VGeO4 [Cmmm, orthorhombic], 1 + 1 superlattice; PBEsol; mean interatomic distance between germanium and its 6 nearest neighbouring atoms: 1.897 angstrom